Crystal & Symmetry & Method & Result \\
\hline
CaAgVO₄ & P2₁/m & r2SCAN shifted to the HSE06 gap & refractive index at long wavelengths 1.86; electronic permittivity 3.47; refractive index at 589 nm 1.91; birefringence at long wavelengths 0.082; birefringence at 589 nm 0.097; Abbe number 25 \\
BaSr₂Te₃ & P-3m1 & r2SCAN+rVV10 shifted to the HSE06 gap & refractive index at long wavelengths 2.33; electronic permittivity 5.41; refractive index at 589 nm 2.51; birefringence at long wavelengths 0.005; birefringence at 589 nm 0.008; onset of direct absorption at 1 per μm 3.01 eV \\
K₂GeO₂S & C2/m & r2SCAN shifted to the HSE06 gap & refractive index at long wavelengths 1.73; electronic permittivity 2.98; refractive index at 589 nm 1.76; birefringence at long wavelengths 0.169; birefringence at 589 nm 0.188; Abbe number 31 \\
LiCmTi₂O₆ & Pmc2₁ & r2SCAN shifted to the HSE06 gap & refractive index at long wavelengths 2.19; electronic permittivity 4.78; refractive index at 589 nm 2.25; birefringence at long wavelengths 0.079; birefringence at 589 nm 0.086; Abbe number 27 \\